β-Si$_3$N$_4$(0001) termination carrying 6.0 NH$_2$ + 6.0 NH per nm², surface N atom (bonded to 2 H and Si, and to Hf of the adsorbate; 0.2 Å above the adsorbate-free surface's top heavy atom) beside the adsorbed product of the step N-H* + Hf(NEtMe)4 → N-Hf(NEtMe)3* + HNEtMe, coverage 0.67 per nm² by r2SCAN+rVV10 (remark: the product may have lower forms) -> shortest N-H bond distance 1.01 Å, d$_{max}$(N–H) 1.02 Å, interatomic distance between bonded N and Si atoms 1.76 Å, nitrogen–hafnium bond distance to the adsorbate 2.64 Å